Calculated properties

crystal; space group; case; functional; density of states within about 0.4 eV of the Fermi energy [states/eV per atom]; maximum local spin moment [Bohr magnetons]; energy difference ΔE relative to the ferromagnetically initialised solution [meV per Cr atom]
NbCr3C4; C2/m; ferromagnetic (010) sheets with alternating magnetization; DFT-PBE; 0.751; 1.585; 17.08